Simulation summary

Calculations on the aqueous cleavage of the Ti-O bond of Ti(OH)2F-OTi(OH)3 (a cluster model of TiO2) by H3PO4 (3 further explicit waters, etchant at 1 mol/L, a path on which the metal first binds the new group) with PBE0-D3(BJ)/SMD//B3LYP-D4 (remark: this method missed its lab check; the change with temperature is unreliable; the vibrations don't confirm a saddle; the metal has fewer neighbors than in many solids, so may react far more easily than its film; the metal may hold too few waters; ωB97M-V's barriers on metals are below measured ones; forms with a further bridge, which can be much lower, were left out) yield a per-bond log10 TST rate (rate in s⁻¹) for 1 M etchant at T = 160 °C of 6.6.